Calculated properties

Al3O3N in the amorphous state, reaction Al-N + H2 → Al-H + H-N of one molecule with one Al-N bond, at one 2.04 Å bond picked for a low transition state, with the attacked Al bonded to 1 O and 3 N, and the leaving N to 4 Al at angles of 107°, 110° and 112° to the bond / r²SCAN+rVV10 (remark: this method missed its lab check on reaction energies; a learned potential made the glass; the search is unsure in glasses with a metal) / reaction free energy (25 °C, 1 bar of each gas) 0.91 eV / reaction free energy (400 °C, 1 bar of each gas) 1.43 eV / reaction free energy (900 °C, 1 bar of each gas) 2.14 eV